{"formula": "Ni4SiGe3", "sg": "Cm", "case": "-0.8% uniaxial strain along [100]", "xc": "PET-OMat-S (machine-learned potential)", "strain energy [meV per atom]": 0.364, "uniaxial tensile stress (negative in compression) [GPa]": -1.103}
{"formula": "MgZn2O3", "sg": "Cmc21", "case": "+0.8% uniaxial strain along [010]", "xc": "PET-OMat-S (machine-learned potential)", "strain energy [meV per atom]": 0.319, "uniaxial tensile stress (negative in compression) [GPa]": 1.020}
{"formula": "HfNi5", "sg": "F-43m, #216", "case": "under uniaxial strain of +3% in the [110] direction, other dimensions fixed", "xc": "SevenNet-0 (machine-learned potential)", "strain energy [meV per atom]": 9.610, "uniaxial tensile stress (negative in compression) [GPa]": 8.024}
{"formula": "ordered CoGe0.25Si0.75", "sg": "R3, #146", "case": "-1% strain applied along the [11-20] axis", "xc": "r2SCAN meta-GGA", "strain energy [meV per atom]": 1.072, "uniaxial tensile stress (negative in compression) [GPa]": -3.164}
{"formula": "ordered Ge0.125Si0.875", "sg": "R3, #146", "case": "[1-100], [0001] shear strain component = +2.25%", "xc": "PET-MAD-S 1.6 (machine-learned potential)", "strain energy [meV per atom]": 1.827, "shear stress [GPa]": 1.398}
{"formula": "AuTe2I", "sg": "Pmma", "case": "-2.4% uniaxial strain along [010], other dimensions held", "xc": "PET-OMat-S (machine-learned potential)", "strain energy [meV per atom]": 5.124, "uniaxial tensile stress (negative in compression) [GPa]": -2.135}
{"formula": "cubic perovskite lanthanum aluminium oxide", "case": "-1% (111) biaxial strain", "xc": "PBE+D4", "strain energy [meV per atom]": 3.433, "average in-plane normal stress (+ tensile, − compressive) [GPa]": -4.838}
{"formula": "HfSnS2Se2", "sg": "P3m1, #156", "case": "-1.5% strain applied along the [11-20] axis", "xc": "rVV10", "strain energy [meV per atom]": 1.894, "uniaxial tensile stress (negative in compression) [GPa]": -1.635}
{"formula": "Ge3Si", "sg": "R3m", "case": "-3% biaxial strain in the (10-10) plane, other dimensions held", "xc": "GFN1-xTB (tight binding)", "strain energy [meV per atom]": 25.25, "average in-plane normal stress (+ tensile, − compressive) [GPa]": -6.091}
{"formula": "SnGeSi", "sg": "Imm2, #44", "case": "(100) plane strained biaxially by +1.6%, remaining dimensions unchanged", "xc": "GFN1-xTB (tight binding)", "strain energy [meV per atom]": 6.281, "average in-plane normal stress (+ tensile, − compressive) [GPa]": 2.331}
{"formula": "CdZnSnO4", "sg": "Imma", "case": "-3% uniaxial strain along [100]", "xc": "DFT-LDA", "strain energy [meV per atom]": 4.489, "uniaxial tensile stress (negative in compression) [GPa]": -3.866}
{"formula": "Cu2InAlO4", "sg": "C2/m", "case": "+0.5% uniaxial strain along [100]", "xc": "SevenNet-0+D3(BJ) (machine-learned potential)", "strain energy [meV per atom]": 0.256, "uniaxial tensile stress (negative in compression) [GPa]": 1.374}
{"formula": "InAl5As6", "sg": "P3m1, #156", "case": "[1-100], [11-20] shear strain component = +3.6%", "xc": "CHGNet 0.3.0 (machine-learned potential)", "strain energy [meV per atom]": 0.882, "shear stress [GPa]": 0.235}
{"formula": "FeCoSi", "sg": "P-3m1, #164", "case": "+2.4% (0001) biaxial strain", "xc": "PET-OMat-S (machine-learned potential)", "strain energy [meV per atom]": 15.62, "average in-plane normal stress (+ tensile, − compressive) [GPa]": 9.141}
{"formula": "InGa3As2Sb2", "sg": "Amm2", "case": "+4.5% biaxial strain in the (010) plane, other dimensions held", "xc": "PET-OMat-S (machine-learned potential)", "strain energy [meV per atom]": 36.87, "average in-plane normal stress (+ tensile, − compressive) [GPa]": 4.145}
{"formula": "Cu2ZnGeTe4", "sg": "I-42m", "case": "+2% biaxial strain in the (100) plane", "xc": "r2SCAN meta-GGA", "strain energy [meV per atom]": 4.595, "average in-plane normal stress (+ tensile, − compressive) [GPa]": 1.343}